Formula  Case  Theory  Remark  Passivation energy E<sub>pass</sub> vs. molecular F<sub>2</sub> (E<sub>F</sub> = E<sub>v</sub> + E<sub>g</sub>/2 of Si, exothermic if negative) [eV]  Defect passivation energy with HF as the reactant and 1/2 H<sub>2</sub> as the byproduct (Fermi energy at the center of the silicon bandgap, negative if exothermic) [eV]
Si dangling bond (backed by two Si and one O) with added F near the interface of La-doped HfO2/SiO2 on Si(001)  0.4 Å deep in Si, interface 4, bottom Si(001)/SiO<sub>2</sub> interface  r²SCAN  one site in one model; the site was built around H, so may be tight; a lower structure may be missing; not checked against measurements  -5.47  -2.65